* HfFe$_4$Sn (F$\bar{4}$3m): r2SCAN + spin-orbit coupling spin magnetization 1.26 T
* Ag$_3$CrF$_6$ (R$\bar{3}$c): r2SCAN + spin-orbit coupling spin magnetization 0.24 T